According to DFT-r2SCAN, BeMg3TeS3 (space group #8) has an E_form of -1.3 eV per atom.
At the DFT (LDA) level, Ca2BiSb2 (space group #71) shows an atomic volume of 29 Å^3/atom.
At the DFT-HSE06 level, W4NbMo3 (space group #8) shows an E_form of -0.1 eV per atom.
According to DFT-r2SCAN, LaRh2Si2N (space group #139) has an atomic volume of 16 Å^3/atom.
At the DFT-r2SCAN level, Mg2Pb2SnS5 (space group #160) (pressurized to 1 GPa) shows an atomic volume of 22 Å^3/atom.
According to DFT-HSE06, Pb6CdSe7 (space group #139) has an E_form of -0.6 eV per atom.
According to DFT-HSE06, NaLi2P (space group #225) has a calculated min. direct gap of 3.286 eV.
According to HISS, L12 MnNi3 (space group #221) (uniaxial strain ∥ [001]: +2%, transverse dimensions constant) has a calculated energy band gap of 0.0 eV. As measured, unstrained MnNi3 (ordered fcc, Pm-3m) has a band gap of 0 eV (metallic, no gap).
At the DFT-HSE06 level, Ba3SrAg4S6 (space group #8) (in the Ba3SrAg4Se6 lattice) shows a calculated energy band gap of 2.2 eV.
At the vdW-DF-cx level, Heusler Co2MnGa (under biaxial strain of +2% in the (111) plane, other dimensions fixed) shows a DOS near E_F (about ±0.2 eV) of 0.645 states/eV per atom, an average Fermi velocity of 1.824 10⁵ m/s, a spin polarisation of the electronic states near the Fermi level of 64.91 % and a largest local spin magnetic moment μ_spin of 2.768 μB. Experimentally, unstrained Co2MnGa (L21, Fm-3m) has an ordered moment of 3 μB (for Mn).
According to DFT-r2SCAN, CdGa4P4S (space group #160) (remark: doubtful) has a phonon thermal conductivity along the c-axis at room temperature of 10.06 W/(m·K).
According to DFT-r2SCAN, CdHg4Se5 (space group I-4) has an atomic volume of 29 Å^3/atom.
According to DFT-PBEsol, Nb4Cu3 (space group #191) has a lowest ω_opt(Γ) (< 0 if imaginary) of 107.5 cm^-1, a ρ_ph(300 K) in the ab plane of 67.63 μΩ-cm, a ρ_c (phonon-limited, 300 K) of 23.83 μΩ-cm, an electron-phonon coupling constant λ of 0.700 and an electron mean free path at room temperature of 3.010 nm.
At the DFT-r2SCAN level, Cu2ZnGeTe2Se2 (space group #1) shows an atomic volume of 24 Å^3/atom.
At the DFT-r2SCAN level, Sr2FeNbO6 (space group #225) (remark: not the ground state; doubtful: two programs disagree under PBEsol) shows a magnetization M of 0.5 μ_B/atom.
According to TM, Sc2Zr2Cd (space group #139) has a DOS near E_F (about ±0.2 eV) of 1.038 states/eV per atom.